a photodiode's simulation (drift-diffusion, with HSE06's gap and AMSET on r2SCAN's bands) predicts that MgHfO₃ (R3̄, no. 148) (wavelength: 213, thickness: 1200, diameter: 40, bias: 3, gap: HSE06, bands: semilocal) has a quantum efficiency at a wavelength of 213 nm of 0.00 % and an efficiency-bandwidth product of 0.00 GHz.